diamond cubic Si in Fd-3m, Se on Si's site next to interstitial O, charge +2, atom: Si with 1 O at 1.60 Å, 2 Si at 2.32 Å and 1 Se at 2.48 Å, 1.6 Å from the defect by r²SCAN ΔSCF (remark: such values missed their lab check; one k-point can split like atoms by about 0.3 eV; the frozen core may make Si's shifts 10 to 20% too large) -> initial-state contribution to the Si 2p core-level shift relative to the perfect crystal 1.81 eV